Calculated properties

Task: estimate the DFT-r2SCAN result for oxygen vacancy with incorporated sulfur near the interface of amorphous SiO₂ on amorphous InGaZnO₄, model 2 (depth in a-SiO₂ = 5.7 Å, relative to interface 1) (remark: one site in one model; not checked against measurements).
Answer: E_bind of S (isolated-atom reference, positive = stable against loss of the atom), same charge 0 with and without the atom 3.78 eV, dissociation energy for release of a free S atom, EF = E_VBM of a-InGaZnO₄ 2.21 eV, Eb(S) at EF = midgap of a-InGaZnO₄ (vs. free S atom, Eb > 0 means bound) 3.72 eV and Eb(S) at EF = EC of a-InGaZnO₄ (vs. free S atom, Eb > 0 means bound) 3.78 eV

Q: What does DFT-PBEsol give for randomly placed Ti atoms on Al sites in trititanium aluminide (P6₃/mmc) (25% of Al sites, equivalent to 6.2 per 100 total lattice sites)?
A: The DOS at EF is 0.68 states/(eV atom).

Q: What does HSE06-D3(BJ)//r2SCAN+rVV10 give for the reaction O-H* + MoCl5 → O-MoCl4* + HCl at a full inhibitor layer of ethanol (bound by EtOH + OH* → C2H5O* + H2O; 5.9 per nm²), less one molecule per cell, on amorphous HfO2 with 6.7 OH per nm² (1.19 nm² cell) (remark: not checked against measurements; from a constrained structure, not a true saddle; one patch of a glass that a learned potential made)?
A: The apparent barrier (transition state vs. separated reactants) is -0.59 eV and the inhibitor-induced shift in transition-state energy (inhibited minus uninhibited surface, each at its best site) is 1.77 eV.

Q: What does one-shot HSE06 on r2SCAN+rVV10 orbitals and geometries give for a free-standing Hf₀.₅Zr₀.₅O₂ slab (parent phase: monoclinic P21/c, orientation: (010), cation layers: 6) (alternating Hf and Zr planes, 1 O replaced by NH per 27 Å² cell on each surface) (remark: not checked against measurements)?
A: The surface formation energy (mean of both faces, relative to the crystal and free NH3 and H2O at 0 K) is 2.0 J/m^2, the formation energy relative to bulk monoclinic P21/c and gas-phase NH₃ and H₂O at 0 K is 556.6 meV per cation and the reaction energy relative to the bare film per O replaced by NH, with NH₃ consumed and H₂O released (negative if favorable) is 1.092 eV.

Q: What does ωB97M-V//r2SCAN+rVV10 give for atomic Cl on H/Si(110) with a single H bonded to each top Si atom (0.80 adsorbates per nm²) (remark: not checked against measurements; a bond of the surface opens)?
A: The E_ads (negative for stable adsorption) is -1.56 eV and the adsorption energy referenced to half a gas-phase Cl₂ molecule is -0.31 eV.

Task: estimate the ωB97X-D3(BJ) result for gaseous Y(EtCp) (name: (ethylcyclopentadienyl)yttrium) (remark: a ground state's spin is unsure).
Answer: zero-point energy EZP 3.842 eV

Q: What does PBE0-D3(BJ)//ωB97X-D3(BJ) give for gaseous TiF2(NMe2) (name: (dimethylamido)difluorotitanium) (remark: not checked against measurements; a ground state's spin is unsure)?
A: The adiabatic electron affinity (EA_a) is 0.51 eV and the anion vertical detachment energy is 1.24 eV.

Q: What does HISS give for substitutional Os on the Zr site in monoclinic zirconium dioxide (P2₁/c) (M_tot = 2 μ_B at q = +2, M_tot = 3 μ_B at q = +1) (remark: a lower electronic state was found; the carrier changes its orbital on the way; such barriers missed their lab check, and real ones can be far lower)?
A: The nonradiative electron capture barrier in the Marcus approximation, charge state +2 before capture is 1.28 eV.